optB88-vdW//rev-vdW-DF2 gives the reaction CH2CH* → CH2* + CH* on Ni(111) (remark: the same calculation in rev-vdW-DF2 missed its lab check) an activation energy (E_a) relative to the adsorbed reactant state of 0.84 eV.
LAK on r2SCAN geometries predicts that an O atom (bonded to 2 In and 2 Zn at 1.99 to 2.29 Å) in amorphous In-Ga-Zn-O (In:Ga:Zn = 5:1:3) (defect-free, quenched sample 3) (remark: such values missed their lab check; a learned potential made the glass) has a C_Q (e²qQ/h) of ¹⁷O of 2.25 MHz.
PBE0-D3(BJ)//ωB97X-D3(BJ) predicts that the formation of the CrBr⁺/O⁻ ion pair in electron collisions with free CrOBr molecules (remark: not checked against measurements) has a thermochemical threshold at 0 K of 11.48 eV.
r2SCAN+rVV10 predicts that Mo(CO)6 adsorbed on a full inhibitor layer of hexafluoroacetylacetone (enol) (bound by Hhfac → C5HO2F6* + ½ H2; 2.0 per nm²), less one molecule per cell, on bare W(110) surface (1.48 nm² cell) (remark: not checked against measurements) has a non-dissociative adsorption energy (negative if bound) of -4.13 eV.